Calculated properties

We ran RPBE at r²SCAN's lattice on Ge on C's site next to O on C's site in C (Fd-3m) (charge 0, Cs symmetry) and found that its mean separation of the defect's oxygen atom from 2 neighbouring carbon atoms is 1.414 angstrom.